Computed values

At the CCSD(T)//ωB97X-D3(BJ) level, the gas-phase dissociative ionization e⁻ + AlClBr → AlCl⁺ + Br + 2 e⁻ (remark: not checked against measurements) shows a thermochemical threshold energy at 0 K of 11.52 eV.